DFT results

compound & space group & system & method & ⁶⁷Zn electric quadrupole coupling e²qQ/h [MHz] & ∫(ρ↑ − ρ↓) dV over the atom's Voronoi cell [electrons] \\
\hline
wurtzite ZnO & P63mc & Ag on Zn's site next to interstitial Li, charge +1, spin 1/2, about Cs symmetry, nucleus: Zn with 4 O at 1.94 to 2.03 Å, 2.79 Å from the atom with the most spin & PBEsol on HSE06 geometries & 11.1 & 0.015 \\